| compound | symmetry | system | functional | EA [eV] | observed |
|---|---|---|---|---|---|
| LaNbO4 | I4_1/a | (001)-oriented surface, slab thickness = 8.8 Å | PBE | 3.0 | - |
| Cu4OS | P-43m | (110)-oriented surface, slab thickness = 9.6 Å | PBE+U | 5.2 | - |
| alpha-CaF2 | - | (111)-oriented surface, slab thickness = 18.8 Å | PBE | 1.2 | - |
| Al5PAs3Sb | R3m | (11-20) surface, 4.0 Å film | PBEsol | 3.8 | - |
| AlIn2Ga3As6 | P31m | (10-10)-oriented surface, slab thickness = 12.3 Å | PBEsol+D3(BJ) | 4.0 | - |
| α-quartz SiO2 | - | (10-10)-oriented surface, slab thickness = 10.0 Å | HSE06+D3(BJ) | 3.5 | SiO2 (amorphous): electron affinity 0.9 eV (298 K) |
| wurtzite AlAs | P6_3mc | (10-10)-oriented surface, slab thickness = 13.9 Å | WC | 3.9 | AlAs (zincblende, F-43m): electron affinity 3.5 eV (298 K) |
| SnGeSi4 | Imm2 | (100)-oriented surface, H-capped slab of thickness 6.0 Å | PBE | 3.5 | - |